Calculated properties

When Cd3Zn3SeTe5 (#156) (+1% uniaxial strain parallel to [0001]) is calculated with HSE06, the calculated bandgap is 1.1 eV.
When MnZrF6 (R-3) (on the lattice of MnVF6) is calculated with HSE06, the calculated bandgap is 5.3 eV.
When TiGaB (P-6m2) (+1% biaxial strain in the (0001) plane) is calculated with HSE06, the calculated bandgap is 0.0 eV.
When unstrained VRu (CsCl type, Pm-3m) is measured, the band gap is 0 eV (a metal, no gap). When B2 VRu (biaxially strained by -3% in the (111) plane, cell otherwise fixed) is calculated with HISS, the calculated bandgap is 0.0 eV.
When TiRhPt (#194) is calculated with PBEsol+DMFT, the calculated bandgap is 0.0 eV.
We ran HSE06 on Pt6AuBi (Fm-3m) and found that its calculated bandgap is 0.0 eV.
We ran r²SCAN on HfTi2Fe3Al6 (#44) and found that its calculated bandgap is 0.6 eV.
We ran LC-ωPBE on LiNbPtHg (#216) and found that its calculated bandgap is 5.1 eV.
When CsLiZrF6 (#149) is calculated with HSE06, the calculated bandgap is 9.2 eV.
We ran GGA-PBEsol on SrMgCu2Ag2 (#164) (same cell size and shape as SrMgCu2Zn2) and found that its calculated bandgap is 0.0 eV.
We ran DD-RSH-CAM on ZrTeHBr (#160) and found that its calculated bandgap is 2.2 eV.
We ran HSE06 on epsilon-titanium(II) oxide (biaxially strained by +4.5% in the (0001) plane, cell otherwise fixed) and found that its calculated bandgap is 0.0 eV.